PET-OMat-S (machine-learned potential) gives HfZrAl2N4 (space group R3m) an E_form of -1.42 eV atom⁻¹.
AM05 gives In4AlAs2Sb3 (space group Imm2) (remark: doubtful: it includes the strain energy of another functional's geometry) an E_form of -0.13 eV atom⁻¹.
PET-OMat-S (machine-learned potential) predicts that HfCr3N2 (space group P4mm) has an E_form of -0.68 eV atom⁻¹.
WC predicts that Tl3SeO4F (space group I4/mcm) (remark: doubtful: it includes the strain energy of another functional's geometry) has an E_form of -0.98 eV atom⁻¹.
DFT-PBEsol predicts that ScPd5In2 (space group I4/mmm) has an E_form of -0.68 eV atom⁻¹.
PET-OMAD-S (machine-learned potential) gives CsRb2I3Br6 (space group C2/m) an E_form of -1.10 eV atom⁻¹.
DFT (LDA) predicts that Pd5Ag2Te (space group I4mm) (remark: doubtful: it includes the strain energy of another functional's geometry) has an E_form of -0.09 eV atom⁻¹.
DFT (r2SCAN) gives Cu2CoTiSe4 (space group I-42m) an E_form of -0.59 eV atom⁻¹.